DFT results

Task: estimate the HSE06 ΔSCF on r²SCAN+rVV10 geometries result for an N atom (in C11H25HfN3; bonded to 2 C and Hf) of reacted HfCp(NMe2)3 (turned into C11H25HfN3 (with H2 from the slab, on O)) on (0001)-oriented crystalline SiO2 (α-quartz) with 9.7 geminal surface hydroxyls per nm² (coverage = 0.70/nm2) (remark: its lab check passed, but had no case like this; other products may be lower).
Answer: N 1s core-level binding energy (CLBE, from the surface's pre-adsorption vacuum level, aligned to one measured peak) 403.99 eV